Computed values

[r²SCAN+rVV10] amorphous phase of Zn2SiO4, reaction Zn-O + HF → Zn-F + H-O of one molecule with one Zn-O bond, at one 1.95 Å bond picked as typical, with the attacked Zn bonded to 4 O, and the leaving O to 1 Si and 2 Zn at angles of 109° and 135° to the bond (remark: barely checked against measurements; a learned potential made the glass; other bonds change too; probably about 0.2 eV too low, to judge by coupled cluster on molecules; the search is unsure in glasses with a metal; includes the molecule's move from another atom, where it may react more easily; the attacked bond doesn't fully break; a higher saddle may lie on the way): activation barrier (from the molecule's lowest state beside the bond) = 0.97 eV